Simulation summary

HSE06 run on tetragonal Ga5N4As [I-4m2] finished: DOS near EF (about ±0.2 eV) = 0.051 states/eV per atom
HSE06 run on trigonal Ba3SrTa2O9 [P-3m1], +2.4% biaxial strain in the (10-10) plane, other dimensions held finished: calculated direct band gap = 5.048 eV, strain energy per atom = 11.50 meV atom⁻¹, mean in-plane stress (negative in compression) = 4.609 GPa